First-principles data

Formula & System & Functional & Remark & E$_{pot}$ − E$_{pot}$(slab at rest, projectile at ∞) [eV] \\
\hline
single layer of WSe$_2$ & one impact of a neutral 35 eV Ar atom, normally incident, offset 0.1 Å from the centre of the widest interatomic gap at the top, straight-line path 1.81 Å from an outermost Se and 1.94 Å from a second outermost Se, T$_s$ = 0 K, at maximum projectile force & PBEsol on r²SCAN geometries & not checked against measurements; one trajectory, not a mean & 11.66 \\
bare monoclinic HfO$_2$(-111) slab & one impact of a neutral 25 eV N atom, 0° incidence, aim 0.1 Å from the highest Hf atom, line of flight 1.69 Å from O at 0 Å and 0.10 Å from Hf at −0.9 Å relative to the top, T$_{slab}$ = 0 K, at F$_{max}$ on the projectile & RPBE on r²SCAN geometries & not checked against measurements; one trajectory, not a mean & 23.29 \\
Cl/Si(100)-(2×1) (two Cl per dimer, one on each atom) & one impact of a neutral 5 eV F atom, normal-incidence trajectory, lateral offset 1.91 Å from Si (1.2 Å below top) and 0.14 Å from Si (2.5 Å below top), T = 0 K, evaluated when the force on the projectile is greatest & RPBE on r²SCAN geometries & not checked against measurements; one trajectory, not a mean & 2.63 \\
a-Si$_3$N$_4$ with F and NH (rearranged structure) & one impact of a neutral 35 eV Ar atom, impinging along the normal, aimed 0.1 Å from the highest Si, with the line 0.69 Å from an F atom 0.6 Å over the top and 0.10 Å from an Si atom 0.8 Å under the top, surface at 0 K, at maximum projectile force & r²SCAN & not checked against measurements; one trajectory, not a mean; a learned potential made the glass & 10.57 \\
bare amorphous Al$_2$O$_3$ & one impact of a neutral 15 eV Ar atom, 0° incidence, targeted 0.1 Å from the highest atom, which is O, passing 0.10 Å from O level with the top and 1.49 Å from Al 0.5 Å under the top, 0 K slab, when the force on the projectile peaks & r²SCAN+rVV10 on r²SCAN geometries & not checked against measurements; one trajectory, not a mean; a learned potential made the glass & 5.37 \\
bare (100)-oriented MgO surface & one impact of a neutral 35 eV Ar atom, 0° incidence, targeted 0.1 Å from the highest atom, which is O, passing 0.09 Å from O level with the top and 0.10 Å from Mg 2.1 Å under the top, 0 K slab, when the force on the projectile peaks & r²SCAN+rVV10 on r²SCAN geometries & not checked against measurements; one trajectory, not a mean & 12.14 \\
α-cristobalite SiO$_2$(101) with 4.9 silicon–hydrogen bonds per nm² & one impact of a neutral 25 eV Ar atom, at the instant of maximum force on the projectile, normal incidence onto a 0 K slab, aimed 0.1 Å from the highest Si, flight line 0.68 Å from H (1.3 Å above the top) and 0.10 Å from Si (at the top) & r²SCAN+rVV10 on r²SCAN geometries & not checked against measurements; one trajectory, not a mean & 13.39 \\
Mo(110) with 0.5 ML O in threefold hollows, (2×1) & one impact of a neutral 25 eV Xe atom, normal incidence, aimed 0.1 Å from the highest Mo atom, on a line passing 1.77 Å from O 1.1 Å above the top and 1.78 Å from O 1.1 Å above the top, slab at 0 K, at the moment of greatest force on the projectile & r²SCAN+rVV10 on r²SCAN geometries & not checked against measurements; one trajectory, not a mean & 12.65 \\